Simulation summary

We ran SevenNet-0 (machine-learned potential) on hexagonal Na3Cl2Br in P-6m2, no. 187 and found that its mean atomic volume is 24.8 Å3/atom.